crystal	space group	method	magnetization M [μB per atom]
2H-CSi	-	r2SCAN+rVV10	0.00
IMgSbSe$_2$	P2$_1$/m	HSE06+D3	0.00
Pd-Be compound PdBe$_4$	I4/m	r2SCAN meta-GGA	0.00
2H-MoTe$_2$	-	optB86b-vdW	0.00
zirconium molybdenum oxide ZrMo$_8$O$_{26}$	P$\bar{1}$	r2SCAN meta-GGA	0.00
YMgO	Cmce	r2SCAN meta-GGA	0.00
ordered Mg$_{0.75}$Cd$_{0.25}$Te	P$\bar{4}$3m	r2SCAN+rVV10	0.00
NbSbSi	P4/nmm	r2SCAN meta-GGA	0.00